Task: estimate the LDA result for tetragonal ordered Na$_{0.5}$Li$_{0.5}$TiIrSn (space group #115) (remark: doubtful: it includes the strain energy of another functional's geometry).
Answer: mixing energy relative to LiTiIrSn and NaTiIrSn in the F$\bar{4}$3m structure 7.693 meV atom⁻¹